Formula	Space group	System	Functional	Distance from the Cl atom to its nearest neighbour, P (charge +1) [Å]	Distance from the Cl atom to its nearest neighbour, Ga (charge -1) [Å]
zinc blende gallium monophosphide	F-43m, cubic	Cl$_\text{i}$	DD-RSH-CAM	2.17	2.39